Simulation summary

C (Fd-3m), Si on C's site next to a vacancy of C, charge 0, spin 1, about D3d symmetry / PBEsol on HSE06 geometries (remark: such values missed their lab check; not corrected for spin contamination) / DSS: 646 MHz / absolute value of the rhombic ZFS parameter E (spin-spin part): 0.00 MHz